crystal, space group, method, result
NbAgAu2, P4/mmm, DFT (r2SCAN), ε′(633 nm) -11; Im(ε) at 633 nm 18
Rh5CuZn4, P4/mmm, DFT (r2SCAN), wavelength at the reflectance minimum 600 nm; dip reflectivity R_dip 49 %
La3Ni4Ga7, C2/m, DFT (r2SCAN), electron occupation of the 4s subshell per gallium atom 1.1; EF-referenced center of mass of the occupied Ga 4s partial DOS -6.37 eV; electron occupation of the 4p subshell per gallium atom 2.1; EF-referenced center of mass of the occupied Ga 4p partial DOS -3.00 eV
Ca2Ni6As5, I4/mmm, DFT (r2SCAN), minimum nickel–arsenic bond distance d_min 2.33 Å; minimum calcium–arsenic bond distance d_min 3.12 Å